Computed values

Q: What does DFT-r2SCAN give for tetragonal Al8RhSc2 [P4/mmm]?
A: The Sc 3d projected DOS at the Fermi level (states/eV per Sc atom) is 0.49, the Rh 4d projected DOS at the Fermi level (states/eV per Rh atom) is 0.26 and the Al 3p projected DOS at the Fermi level (states/eV per Al atom) is 0.19.

Task: estimate the DFT-r2SCAN result for cubic NiFeTi4 [F-43m].
Answer: Ti 3d projected DOS at the Fermi level (states/eV per Ti atom) 0.56, Fe 3d projected DOS at the Fermi level (states/eV per Fe atom) 0.37 and Ni 3d projected DOS at the Fermi level (states/eV per Ni atom) 0.19

Task: estimate the r2SCAN+rVV10 result for Tl6TaCl12 [R-3].
Answer: Tl 6s projected DOS at the Fermi level (states/eV per Tl atom) 0.64, Tl 6p projected DOS at the Fermi level (states/eV per Tl atom) 0.099, Ta 5d projected DOS at the Fermi level (states/eV per Ta atom) 0.13 and Cl 3p projected DOS at the Fermi level (states/eV per Cl atom) 0.53

Q: What does DFT-r2SCAN give for Pt2AuZn6 [C2/m]?
A: The Pt 5d projected DOS at the Fermi level (states/eV per Pt atom) is 0.16, the Au 5d projected DOS at the Fermi level (states/eV per Au atom) is 0.066 and the Zn 3d projected DOS at the Fermi level (states/eV per Zn atom) is 0.006.

Q: What does DFT-r2SCAN give for Cu3AuIn [Imma]?
A: The Cu 3d projected DOS at the Fermi level (states/eV per Cu atom) is 0.084, the Au 5d projected DOS at the Fermi level (states/eV per Au atom) is 0.080, the In 5s projected DOS at the Fermi level (states/eV per In atom) is 0.080 and the In 5p projected DOS at the Fermi level (states/eV per In atom) is 0.46.

Q: What does DFT-r2SCAN give for orthorhombic Ir13Ni3 [Amm2]?
A: The Ni 3d projected DOS at the Fermi level (states/eV per Ni atom) is 1.29 and the Ir 5d projected DOS at the Fermi level (states/eV per Ir atom) is 0.98.

Q: What does DFT-r2SCAN give for orthorhombic Ru5FeTa6 [Immm]?
A: The Ta 5d projected DOS at the Fermi level (states/eV per Ta atom) is 0.79, the Fe 3d projected DOS at the Fermi level (states/eV per Fe atom) is 0.28 and the Ru 4d projected DOS at the Fermi level (states/eV per Ru atom) is 0.63.

Q: What does DFT-r2SCAN give for hexagonal Ni12Nb2P7 [P-6]?
A: The Nb 4d projected DOS at the Fermi level (states/eV per Nb atom) is 0.63, the Ni 3d projected DOS at the Fermi level (states/eV per Ni atom) is 0.22 and the P 3p projected DOS at the Fermi level (states/eV per P atom) is 0.11.